{"formula": "Mn2GaSi", "sg": "No. 65", "xc": "PBEsol+DMFT", "largest persistent d-electron local moment in the paramagnet [μB]": 1.803, "largest equal-time local magnetic moment of any d shell [μB]": 2.494}
{"formula": "Ir2PtNi", "sg": "Pmmm", "xc": "PBEsol+DMFT", "largest persistent d-electron local moment in the paramagnet [μB]": 0.155, "largest equal-time local magnetic moment of any d shell [μB]": 1.063, "effective mass enhancement": 1.178}
{"formula": "LiTiTe2", "sg": "No. 164", "xc": "PBEsol+DMFT", "largest persistent d-electron local moment in the paramagnet [μB]": 0.580, "largest equal-time local magnetic moment of any d shell [μB]": 1.670, "effective mass enhancement": 1.574}
{"formula": "Mg3Hf2Ru", "sg": "No. 123", "xc": "PBEsol+DMFT", "largest persistent d-electron local moment in the paramagnet [μB]": 0.084, "largest equal-time local magnetic moment of any d shell [μB]": 1.467, "effective mass enhancement": 1.022}
{"formula": "Ti4InSiC2", "sg": "No. 187", "xc": "PBEsol+DMFT", "largest persistent d-electron local moment in the paramagnet [μB]": 0.073, "largest equal-time local magnetic moment of any d shell [μB]": 1.567, "effective mass enhancement": 1.108}
{"formula": "Mo3Ge2Sn", "sg": "P3m1", "xc": "PBEsol+DMFT", "largest persistent d-electron local moment in the paramagnet [μB]": 2.018, "largest equal-time local magnetic moment of any d shell [μB]": 2.685}
{"formula": "Sn2TiS2Se4", "sg": "P-3m1", "case": "+1.5% biaxial strain in the (0001) plane", "xc": "PBEsol+DMFT", "largest persistent d-electron local moment in the paramagnet [μB]": 0.043, "largest equal-time local magnetic moment of any d shell [μB]": 1.402}
{"formula": "Hf3TiC4", "sg": "P4/mmm", "xc": "PBEsol+DMFT", "largest persistent d-electron local moment in the paramagnet [μB]": 0.053, "largest equal-time local magnetic moment of any d shell [μB]": 1.474, "effective mass enhancement": 1.014}
{"formula": "tetragonal SrCuO2", "case": "+1.6% biaxial strain in the (001) plane", "xc": "PBEsol+DMFT", "largest persistent d-electron local moment in the paramagnet [μB]": 0.151, "largest equal-time local magnetic moment of any d shell [μB]": 0.733, "effective mass enhancement": 1.505}
{"formula": "LaNiPdAs2", "sg": "No. 119", "case": "+0.5% biaxial strain in the (110) plane", "xc": "PBEsol+DMFT", "largest persistent d-electron local moment in the paramagnet [μB]": 0.062, "largest equal-time local magnetic moment of any d shell [μB]": 0.972, "effective mass enhancement": 1.184}
{"formula": "HfTiNS", "sg": "No. 164", "xc": "PBEsol+DMFT", "largest persistent d-electron local moment in the paramagnet [μB]": 0.105, "largest equal-time local magnetic moment of any d shell [μB]": 1.533, "effective mass enhancement": 1.122}
{"formula": "Co4AlIn2Ge", "sg": "No. 47", "case": "+1.5% biaxial strain in the (001) plane", "xc": "PBEsol+DMFT", "largest persistent d-electron local moment in the paramagnet [μB]": 0.411, "largest equal-time local magnetic moment of any d shell [μB]": 1.406, "effective mass enhancement": 1.765}
{"formula": "V2CrCo6Al3", "sg": "No. 71", "xc": "PBEsol+DMFT", "largest persistent d-electron local moment in the paramagnet [μB]": 3.055, "largest equal-time local magnetic moment of any d shell [μB]": 3.397}
{"formula": "ScNi", "sg": "No. 221", "xc": "PBEsol+DMFT", "largest persistent d-electron local moment in the paramagnet [μB]": 0.000, "largest equal-time local magnetic moment of any d shell [μB]": 0.714, "effective mass enhancement": 1.013}
{"formula": "Ti4Pt", "sg": "No. 166", "xc": "PBEsol+DMFT", "largest persistent d-electron local moment in the paramagnet [μB]": 0.258, "largest equal-time local magnetic moment of any d shell [μB]": 1.687, "effective mass enhancement": 1.241}
{"formula": "LaCoRh", "sg": "No. 74", "case": "on the lattice of LaIrRh", "xc": "PBEsol+DMFT", "largest persistent d-electron local moment in the paramagnet [μB]": 0.782, "largest equal-time local magnetic moment of any d shell [μB]": 1.639, "effective mass enhancement": 2.037}
{"formula": "CoAg7", "sg": "Fmmm", "xc": "PBEsol+DMFT", "largest persistent d-electron local moment in the paramagnet [μB]": 1.895, "largest equal-time local magnetic moment of any d shell [μB]": 1.966}
{"formula": "MoW5", "sg": "No. 12", "xc": "PBEsol+DMFT", "largest persistent d-electron local moment in the paramagnet [μB]": 0.041, "largest equal-time local magnetic moment of any d shell [μB]": 1.712, "effective mass enhancement": 1.016}
{"formula": "WCoIr", "sg": "No. 44", "xc": "PBEsol+DMFT", "largest persistent d-electron local moment in the paramagnet [μB]": 0.473, "largest equal-time local magnetic moment of any d shell [μB]": 1.531, "effective mass enhancement": 1.496}
{"formula": "VPd", "sg": "No. 51", "case": "-0.75% uniaxial strain along [100]", "xc": "PBEsol+DMFT", "largest persistent d-electron local moment in the paramagnet [μB]": 0.769, "largest equal-time local magnetic moment of any d shell [μB]": 2.111, "effective mass enhancement": 1.701}
{"formula": "W2MoS4Se2", "sg": "No. 187", "xc": "PBEsol+DMFT", "largest persistent d-electron local moment in the paramagnet [μB]": 0.000, "largest equal-time local magnetic moment of any d shell [μB]": 1.758}
{"formula": "MnFe2Sn3", "sg": "Cmmm", "xc": "PBEsol+DMFT", "largest persistent d-electron local moment in the paramagnet [μB]": 2.900, "largest equal-time local magnetic moment of any d shell [μB]": 3.193}
{"formula": "NiCN2", "sg": "No. 187", "xc": "PBEsol+DMFT", "largest persistent d-electron local moment in the paramagnet [μB]": 1.705, "largest equal-time local magnetic moment of any d shell [μB]": 1.792}
{"formula": "ZrV2CN2", "sg": "No. 44", "case": "on the lattice of ZrNb2CN2", "xc": "PBEsol+DMFT", "largest persistent d-electron local moment in the paramagnet [μB]": 0.876, "largest equal-time local magnetic moment of any d shell [μB]": 1.953, "effective mass enhancement": 1.855}
{"formula": "2H-CuAlO2", "xc": "PBEsol+DMFT", "largest persistent d-electron local moment in the paramagnet [μB]": 0.004, "largest equal-time local magnetic moment of any d shell [μB]": 0.365}
{"formula": "Sc5FeSe6", "sg": "No. 162", "xc": "PBEsol+DMFT", "remark": "not the ground state", "largest persistent d-electron local moment in the paramagnet [μB]": 2.589, "largest equal-time local magnetic moment of any d shell [μB]": 2.722}
{"formula": "PtMn3B2", "sg": "No. 42", "xc": "PBEsol+DMFT", "largest persistent d-electron local moment in the paramagnet [μB]": 2.573, "largest equal-time local magnetic moment of any d shell [μB]": 3.029}
{"formula": "HfTi2PtAu2Al3", "sg": "No. 38", "xc": "PBEsol+DMFT", "largest persistent d-electron local moment in the paramagnet [μB]": 0.162, "largest equal-time local magnetic moment of any d shell [μB]": 1.625, "effective mass enhancement": 1.144}
{"formula": "Ti2N", "sg": "No. 166", "case": "on the lattice of Hf2N", "xc": "PBEsol+DMFT", "largest persistent d-electron local moment in the paramagnet [μB]": 0.163, "largest equal-time local magnetic moment of any d shell [μB]": 1.567, "effective mass enhancement": 1.265}
{"formula": "FeRhCu4", "sg": "Amm2", "xc": "PBEsol+DMFT", "largest persistent d-electron local moment in the paramagnet [μB]": 2.533, "largest equal-time local magnetic moment of any d shell [μB]": 2.720}
{"formula": "NbWSe2Te2", "sg": "No. 156", "xc": "PBEsol+DMFT", "largest persistent d-electron local moment in the paramagnet [μB]": 0.268, "largest equal-time local magnetic moment of any d shell [μB]": 1.737, "effective mass enhancement": 1.155}
{"formula": "BaVNiP2", "sg": "No. 119", "case": "+1.6% biaxial strain in the (110) plane", "xc": "PBEsol+DMFT", "largest persistent d-electron local moment in the paramagnet [μB]": 0.780, "largest equal-time local magnetic moment of any d shell [μB]": 1.999, "effective mass enhancement": 1.719}